DFT results

[DFT-PBEsol] La₄N₂S₃ [C2/c] (remark: without LO-TO splitting): highest optical phonon frequency at Γ = 537 1/cm